Simulation summary

1. DyO8P2Tb (I-4m2, #119): HSE06 (remark: 4f levels left out) calculated E_g 7.93 eV
2. AgAu7Zn2 (I4/mmm): r2SCAN mean Bader effective charge Q_B of Ag 0.29 e, mean Bader effective charge Q_B of Au -0.23 e, mean Bader effective charge Q_B of Zn 0.66 e